Computed values

According to MS-B86bl, Nb3Ni4 (space group I4/mmm) (remark: doubtful: it includes the strain energy of another functional's geometry) has an E_form of -0.19 eV/atom.

According to DFT-LDA, rhombohedral Hf₃Fe₄Al (space group No. 166) (remark: doubtful: it includes the strain energy of another functional's geometry) has an E_form of -0.42 eV/atom.

At the rev-vdW-DF2 level, triclinic In₂AlGa₃Se₆ (space group No. 2) (ordering with P-1 symmetry, 20% of pairs unlike) shows an E_form of -0.53 eV/atom.

At the vdW-DF-cx level, InGa3BBi5 (space group R3m) (remark: doubtful: it includes the strain energy of another functional's geometry) shows an E_form of 0.29 eV/atom.